LaN (100) (Fm-3m)/SrZrO$_3$ (100) (Pm-3m) junction by r2SCAN+rVV10 with HSE06 band edges -> valence band lineup (film measured from the substrate) 1.56 eV, conduction band lineup (film measured from the substrate) -2.64 eV
CoO (100) (Fm-3m)/CrN (100) (Fm-3m) junction by r2SCAN+rVV10 with HSE06 band edges -> valence band lineup (film measured from the substrate) -0.989 eV, conduction band lineup (film measured from the substrate) 1.01 eV